We ran r2SCAN on Ag<sub>3</sub>Sc(PO<sub>4</sub>)<sub>2</sub> (C2/m) (remark: has imaginary modes) and found that its minimum phonon frequency (negative if imaginary) is -82 cm^-1, its max. phonon frequency is 1161 cm^-1 and its maximum ω<sub>LO</sub>(Γ) is 1161 cm^-1.
We ran r2SCAN on potassium orthovanadate (K<sub>3</sub>VO<sub>4</sub>) (I-42m) (remark: has imaginary modes) and found that its minimum phonon frequency (negative if imaginary) is -57 cm^-1, its max. phonon frequency is 861 cm^-1 and its maximum ω<sub>LO</sub>(Γ) is 861 cm^-1.
When NdTa<sub>3</sub>O<sub>9</sub> (P2<sub>1</sub>/m) is calculated with r2SCAN (remark: has imaginary modes), the minimum phonon frequency (negative if imaginary) is -55 cm^-1 and the max. phonon frequency is 964 cm^-1.
When potassium dititanate (K<sub>2</sub>Ti<sub>2</sub>O<sub>5</sub>) (C2/m) is calculated with r2SCAN (remark: has imaginary modes), the minimum phonon frequency (negative if imaginary) is -30 cm^-1, the max. phonon frequency is 936 cm^-1 and the maximum ω<sub>LO</sub>(Γ) is 936 cm^-1.
When sodium ditungstate (Na<sub>2</sub>W<sub>2</sub>O<sub>7</sub>) (Cmc2<sub>1</sub>) is calculated with r2SCAN (remark: has imaginary modes), the minimum phonon frequency (negative if imaginary) is -73 cm^-1, the max. phonon frequency is 1000 cm^-1 and the maximum ω<sub>LO</sub>(Γ) is 973 cm^-1.
When CaHf<sub>2</sub>F<sub>11</sub> (Ibam) is calculated with r2SCAN (remark: has imaginary modes), the minimum phonon frequency (negative if imaginary) is -74 cm^-1.
We ran r2SCAN on Cu<sub>2</sub>UO<sub>2</sub>(PO<sub>4</sub>)<sub>2</sub> (C2/m) (remark: has imaginary modes) and found that its minimum phonon frequency (negative if imaginary) is -21 cm^-1, its max. phonon frequency is 1223 cm^-1 and its maximum ω<sub>LO</sub>(Γ) is 1195 cm^-1.
We ran r²SCAN+rVV10 on SrAu2F12 (P-4m2) (remark: has imaginary modes) and found that its minimum phonon frequency (negative if imaginary) is -56 cm^-1, its max. phonon frequency is 681 cm^-1 and its maximum ω<sub>LO</sub>(Γ) is 681 cm^-1.
We ran r²SCAN+rVV10 on AgSbSeS (R3m) (remark: has imaginary modes) and found that its minimum phonon frequency (negative if imaginary) is -108 cm^-1, its max. phonon frequency is 251 cm^-1 and its maximum ω<sub>LO</sub>(Γ) is 250 cm^-1.
When Ca<sub>3</sub>V<sub>2</sub>O<sub>7</sub> (Cm) is calculated with r²SCAN+U (remark: has imaginary modes), the minimum phonon frequency (negative if imaginary) is -260 cm^-1 and the max. phonon frequency is 763 cm^-1.
We ran r²SCAN+rVV10 on HfTeS<sub>4</sub> (P2/m) (remark: has imaginary modes) and found that its minimum phonon frequency (negative if imaginary) is -41 cm^-1 and its max. phonon frequency is 326 cm^-1.
When high-temperature tetragonal La<sub>2</sub>NiO<sub>4</sub> is calculated with r²SCAN+U (remark: has imaginary modes), the minimum phonon frequency (negative if imaginary) is -100 cm^-1, the max. phonon frequency is 725 cm^-1 and the maximum ω<sub>LO</sub>(Γ) is 699 cm^-1.
When SbNS (P2<sub>1</sub>/c) is calculated with r²SCAN+rVV10 (remark: has imaginary modes), the minimum phonon frequency (negative if imaginary) is -19 cm^-1 and the max. phonon frequency is 2396 cm^-1.
When SrZnGe<sub>2</sub>O<sub>6</sub> (C2/c) is calculated with r2SCAN (remark: has imaginary modes), the minimum phonon frequency (negative if imaginary) is -18 cm^-1, the max. phonon frequency is 887 cm^-1 and the maximum ω<sub>LO</sub>(Γ) is 887 cm^-1.
When CuAl(SO<sub>4</sub>)<sub>2</sub> (C2/m) is calculated with r2SCAN (remark: has imaginary modes), the minimum phonon frequency (negative if imaginary) is -63 cm^-1, the max. phonon frequency is 1280 cm^-1 and the maximum ω<sub>LO</sub>(Γ) is 1280 cm^-1.
When copper indium sulfide (CuInS<sub>2</sub>) (R3m) is calculated with r2SCAN (remark: has imaginary modes), the minimum phonon frequency (negative if imaginary) is -10 cm^-1, the max. phonon frequency is 342 cm^-1 and the maximum ω<sub>LO</sub>(Γ) is 338 cm^-1.